{"compound": "CsVCl3", "space_group": "P63/mmc", "system": "+1.5% biaxial strain in the (0001) plane", "method": "HSE06", "remark": "doubtful: the run may have ended in a false, metastable or unconverged electronic or spin state", "calculated band gap [eV]": 0.0}
{"compound": "Ca2Al2Te5", "space_group": "P-3m1", "method": "rSCAN", "remark": "doubtful: it includes the strain energy of another functional's geometry", "formation energy [eV/atom]": -1.1}
{"compound": "perovskite KNiF3", "space_group": "Pm-3m", "system": "-1.5% biaxial strain in the (001) plane", "method": "WC", "magnetic moment [μB/atom]": 0.0}
{"compound": "Hf4Ni4BiSb3", "space_group": "Fmm2", "method": "OFR2", "density of states within about 0.4 eV of the Fermi level [states/eV per atom]": 0.584}